DFT results

When the (10-12) surface of YZnAl (P63/mmc) (ending in ZnAl over 2 Y) is calculated with DFT-r2SCAN, the vacuum work function is 3.45 eV.
When a vacancy on the phosphorus sublattice (V_P) in P2TeS6 (No. 146) (Wyckoff position 3a at (0, 0, 0), chemical potentials most favourable to the defect) is calculated with r2SCAN+rVV10 with HSE06 band edges, the formation energy ΔE_f with the Fermi level at the center of the bandgap is 1.08 eV.
We ran DFT-r2SCAN on the (110) Pt3Ge surface (No. 140) (outermost layer half a plane of Pt, subsurface Pt) and found that its directionally averaged tensile surface stress is 1.7 N/m.
We ran DFT-r2SCAN on the (01-12) InAuO2 surface (No. 166) (outermost layer O, subsurface AuIn) and found that its vertical relaxation of surface oxygen (negative towards the centre of the slab) is -0.04 Å.
When interstitial nitrogen (N_i) in baddeleyite-type NbON (equilibrated with the crystal's decomposition phases) is calculated with r2SCAN with HSE06 band edges (remark: further charges may be stable), the formation energy ΔE_f with the Fermi level at the center of the bandgap is 4.61 eV.
We ran DFT-r2SCAN on CrRh2Se4 (C2/m) and found that its NN Rh–Se separation is 2.45 Å and its NN Cr–Se separation is 2.59 Å.
When the (010) surface of BaZnAl (Cmcm) (ending in Ba over Zn) is calculated with r2SCAN+rVV10, the work of cleavage is 27.5 meV/Å² and the directionally averaged tensile surface stress is 0.0 N/m.
We ran DFT-r2SCAN on a self-localized hole in CoPSe (No. 61) (remark: no self-trapped carrier was found) and found that its trapping energy is 0.00 eV.
When the lanthanum-scandium pair (La_Hf–Sc_Hf) in monoclinic HfO2 is calculated with DFT-HSE06 (remark: the host may rearrange around La_Hf–Sc_Hf(+1); a lower state of La_Hf–Sc_Hf(+1) may be missing; shallow levels aren't counted), the highest stable charge state is 1 e.
We ran r2SCAN+rVV10 with HSE06 band edges on the cobalt interstitial (Co_i) in alpha-As2Se3 (at the chemical potential limit most favorable to the defect) and found that its formation energy ΔE_f with the Fermi level at the center of the bandgap is 1.41 eV.
When the (100) CsCl-type CdGd surface (No. 221) (outermost layer Gd, subsurface Cd and, on the other side, outermost layer Cd, subsurface Gd) is calculated with DFT-r2SCAN, the averaged surface energy E_surf is 1.13 J m-2 and the mean direction-averaged surface stress (tensile positive) is 1.1 N/m.
When the (110) facet of tilasite (CaMgAsO4F) (outermost layer O, subsurface CaAsO, from the bulk band edges) is calculated with DFT-HSE06, the ionization potential is 8.65 eV.
When TiFeP (Pnma) is calculated with DFT-r2SCAN, the E_f is -0.99 eV/atom.
When a niobium-on-molybdenum substitution (Nb_Mo) in MoS2 (No. 194) (at the chemical potential limit most favorable to the defect) is calculated with r2SCAN+rVV10 with HSE06 band edges (remark: further charges may be stable; The perfect crystal gains by a distortion that a defect or a carrier set off in another calculation, so it is probably unstable at 0 K, and these numbers are for the undistorted form), the formation energy E_f of the defect with charge +1 for a Fermi level at the top of the valence band is 0.78 eV, the formation energy E_f of the defect with charge 0 for a Fermi level at the top of the valence band is 0.42 eV and the formation energy E_f of the defect with charge -1 for a Fermi level at the top of the valence band is 0.86 eV.
When the (120) Wadsley–Roth Nb9O25P surface (No. 82) (outermost layer O, subsurface O, O, O and O, from the bulk band edges) is calculated with DFT-HSE06, the ionization potential is 9.05 eV.
When interstitial Ag in Ag3NbS4 (P-43m) is calculated with DD-RSH-CAM (remark: further charges may be stable), the donor level (+1/0) above E_v is 2.46 eV and the donor level (+1/0) below E_c is 0.93 eV.